Simulation summary

| Formula | Symmetry | Functional | Remark | E_mix (ref. InSb2O4Br and InSb2O4Cl, both P4/mmm) [meV/atom] |
|---|---|---|---|---|
| In2Sb4O8BrCl | I4/mmm | HSE06 hybrid DFT | doubtful: it includes the strain energy of another functional's geometry | 1.729 |